Simulation summary

Within ωB97M-V//ωB97X-D3(BJ), gaseous MoCl4(AsH3) (name: (arsine)tetrachloromolybdenum) (remark: not checked against measurements) is found to have an adiabatic EA of 2.94 eV. MoS2 (P6_3/mmc) (2H polytype, in tension along [2-1-10], other stresses relaxed) was studied in r2SCAN+rVV10 (remark: the structure may change to another form before the highest stress), where its effective elastic modulus of the slowest sound wave at tensile strain ε = 16.2% equals 6.4 GPa. The reaction B-N + H2O → B-OH + H-N of one molecule with one B-N bond in amorphous Si28B24N54C8H10 cell representing SiBCN with 8 at.% H (at one 1.51 Å bond picked as typical, with the attacked B bonded to 2 N and 1 C, and the leaving N to 1 B and 2 Si at angles of 124° and 140° to the bond) was studied in rev-vdW-DF2 on r2SCAN+rVV10 geometries (remark: not checked against measurements; the glass is a bond-switching model; this glass's gap and easiest reactions may be those of defects), where its encounter complex energy relative to the infinitely separated molecule and glass equals -0.47 eV. a neutral Rb atom interacting with a neutral In atom in vacuum (lowest electronic state found, head-on collision, by centre-of-mass energy) was studied in scalar-relativistic LDA (remark: not checked against measurements), where its minimum interatomic separation R_min in a collision at 1 eV equals 2.402 Å, its minimum interatomic separation R_min in a collision at 3 eV equals 2.151 Å, its minimum interatomic separation R_min in a collision at 10 eV equals 1.819 Å, its minimum interatomic separation R_min in a collision at 30 eV equals 1.509 Å, its minimum interatomic separation R_min in a collision at 100 eV equals 1.185 Å and its minimum interatomic separation R_min in a collision at 300 eV equals 0.926 Å. Ti on Sn's site in rutile SnO2 (P42/mnm) (charge 0, atom: O with 1 Ti at 2.00 Å and 2 Sn at 2.08 Å, 2.0 Å from the defect) was studied in HSE06 ΔSCF on r2SCAN geometries (remark: such values missed their lab check), where its O 1s binding energy shift with respect to the pristine bulk equals -0.28 eV. Within a collision-limit estimate on ωB97M-V//PBE0-D3(BJ), the gas-phase reaction Hf(vinyl)Cl3 → HfCl3 + vinyl (remark: not checked against measurements) is found to have an upper-bound log10 k(p→∞) at 200 °C, with k in s⁻¹ of -20.8, an upper-bound log10 k(p→∞) at 300 °C, with k in s⁻¹ of -14.0 and an upper-bound log10 k(p→∞) at 400 °C, with k in s⁻¹ of -9.2. the gas-phase dissociative electron attachment e⁻ + PH2(NHtBu) → PH(NHtBu)⁻ + H was studied in ωB97M-V//ωB97X-D3(BJ) (remark: not checked against measurements), where its E_th (thermochemical, 0 K) equals 2.48 eV. Within r2SCAN + T-matrix and Boltzmann transport, the Be_Zn defect in zinc-blende ZnSe (F-43m) (neutral) (remark: this method missed its lab check; a lower structure may have been missed; this charge state may not be the stable one) is found to have a lattice thermal conductivity κ_L (300 K, 1e17 defects/cm³) of 18.2 W/m-K, a lattice component of the thermal conductivity at 300 K with 1 × 10¹⁸ defects per cm³ of 18.1 W/m-K, a lattice thermal conductivity at 300 K for a defect concentration of 1 × 10¹⁹ cm⁻³ of 17.8 W/m-K, a phonon thermal conductivity at 300 K and a defect density of 1 × 10²⁰ cm⁻³ of 15.5 W/m-K and a lattice part of the thermal conductivity at 300 K with 1 × 10²¹ defects per cm³ of 9.45 W/m-K. Within optB88-vdW//rev-vdW-DF2, breakdown of SiFCH3 already adsorbed on Co/Si-terminated CoSi(100) into CH3* and SiF* (remark: the same calculation in rev-vdW-DF2 missed its lab check) is found to have an intrinsic activation energy of the surface step, from the adsorbed reactant of 0.98 eV. the elementary step CH2C(O)CHC(CH2)O* + O* → CH2C(O)CHC(CH)O* + OH* on Ru(0001) was studied in harmonic transition-state theory on optB88-vdW//rev-vdW-DF2 (remark: the same calculation in rev-vdW-DF2 missed its lab check on barriers), where its log10 of the forward rate coefficient in s⁻¹ per surface site at 200 °C, for unit coverages of the reactants equals -6.8, its log10 of the forward rate coefficient in s⁻¹ per surface site at 300 °C, for unit coverages of the reactants equals -3.3, its log10 of the forward rate coefficient in s⁻¹ per surface site at 400 °C, for unit coverages of the reactants equals -0.8 and its lg(k_rev/s⁻¹) at 300 °C, site-normalised, unit coverages equals 6.6. Within r2SCAN ΔSCF on r2SCAN+rVV10 geometries, a Si atom (in Cl2HSi; bonded to H and 2 Cl, and to Si of the surface) of reacted SiHCl3 (split into Cl2HSi (on Si) and Cl (on Si)) on bare Si(100), with buckled dimers (p(2×2)) (coverage 0.85 per nm²) (remark: not checked against measurements; other products may be lower) is found to have a Si 2p3/2 core-level binding energy shift ΔE_B referenced to Si coordinated by H and 3 Cl in the free SiHCl3 molecule of -2.78 eV, an initial-state part of the Si 2p3/2 shift (relative to Si bonded to H and 3 Cl in gaseous SiHCl3) of -0.61 eV and a final-state (screening) part of the Si 2p3/2 shift (relative to Si bonded to H and 3 Cl in gaseous SiHCl3) of -2.17 eV. Within rev-vdW-DF2, magnesium incorporated at one Si lattice site 0.4 Å beneath the NbSi2(10-12) surface (Si-terminated) is found to have a height of Mg relative to the top atomic plane of the clean surface of 0.16 Å, an off-site displacement of Mg of 0.56 Å, a nearest-neighbor Mg–Si distance of 2.85 Å, a nearest-neighbor Mg–Nb distance of 3.00 Å, a Bader effective charge of Mg of 1.09 e and a largest shift in a host atom's position of 0.13 Å. polar orthorhombic (space group No. 29) HfO2 co-substituted with Gd (12.5% of cation sites) and Ti (6.25% of cation sites) plus compensating O-site vacancies (3.12% of O sites) (stress-free, one quasi-random Hf26Gd4Ti2O62 cell) was studied in HSE06 (remark: not checked against measurements; the polar phase is strongly distorted), where its unit-cell dimension a equals 5.227 Å, its b equals 5.094 Å and its c equals 5.103 Å. Within rev-vdW-DF2//r2SCAN+rVV10, the reaction N-H* + Hf(MeCp)2Me2 → N-Hf(MeCp)Me2* + MeCpH (Hf(MeCp)2Me2 = dimethylbis(methylcyclopentadienyl)hafnium) on amorphous Si3N4, surface groups: 4.3 NH2/nm² + 4.3 NH/nm² (2.33 nm² cell) (remark: r2SCAN+rVV10 missed its lab check on barriers; its edge-sharing tetrahedra may be unusually reactive; one patch of a glass that a learned potential made; the slab has a lower form) is found to have an E_a from the adsorbed state of 1.84 eV and a ΔE‡ relative to the separated reactants of 1.09 eV. Within rev-vdW-DF2, the reaction CH3I* → CH3* + I* on Al/Co-terminated CoAl(110) (remark: the program warned about an electronic state) is found to have a d_TS(C-I), breaking bond of 2.89 Å, a magnitude of the TS imaginary frequency with the slab atoms held fixed of 239 cm^-1, a net adsorbate charge at the transition state from Bader analysis of -0.35 e and a zero-point energy correction to the forward activation energy of -0.08 eV. Fe on Ga's site in α-Ga2O3 (R-3c) (neutral, 5 unpaired electrons, 1e20 defects/cm³, averaged over directions) was studied in PBEsol (partly with r2SCAN force constants) + T-matrix and Boltzmann transport (remark: the same calculation in r2SCAN missed its lab check; leaves out scattering by the defect's spin or reorientation), where its lattice thermal conductivity at 300 K with defect scattering from the mass difference only equals 15.2 W/m-K and its lattice thermal conductivity at 300 K with defect scattering from force-constant changes only equals 15.2 W/m-K.